BaGe<sub>3</sub>Mg<sub>4</sub> in P4/mmm, neutral Ba self-interstitial (Ba<sub>i</sub>), 32-atom simulation cell, with respect to the elemental phases
functional: r²SCAN
formation enthalpy: 2.50 eV

In2Ga5P2As5 in Imm2, neutral As vacancy (site 5 of 5), 28-atom cell, from the pure elements
functional: rev-vdW-DF2
remark: doubtful: it includes the strain energy of another functional's geometry
formation enthalpy: 2.25 eV

SrCuF4 in I4/mcm, neutral F vacancy, 24-atom cell, from the pure elements
functional: SevenNet-l3i5 (machine-learned potential)
formation enthalpy: 3.50 eV

La<sub>2</sub>MgPt<sub>3</sub>Sn<sub>4</sub> in P-4m2, neutral La vacancy defect (Vac<sub>La</sub>), 30-atom simulation cell, with respect to the elemental phases
functional: BEEF-vdW
remark: doubtful: it includes the strain energy of another functional's geometry
formation enthalpy: 3.87 eV

CHfW in P31m, neutral W self-interstitial (W<sub>i</sub>), 27-atom simulation cell, with respect to the elemental phases
functional: vdW-DF3-opt1
remark: doubtful: it includes the strain energy of another functional's geometry
formation enthalpy: 6.38 eV

MgIn2Se4 in Fd-3m, neutral In-on-Mg antisite, 28-atom cell, from the pure elements
functional: r²SCAN
formation enthalpy: 2.09 eV

Fr2ZnTe2 in C2/c, neutral Te vacancy, 30-atom cell, from the pure elements
functional: GGA-PBEsol
formation enthalpy: 2.76 eV

H<sub>2</sub>KO<sub>2</sub>P in C2/c, neutral H vacancy defect (Vac<sub>H</sub>), 24-atom simulation cell, with respect to the elemental phases
functional: LDA
remark: doubtful: it includes the strain energy of another functional's geometry
formation enthalpy: 1.63 eV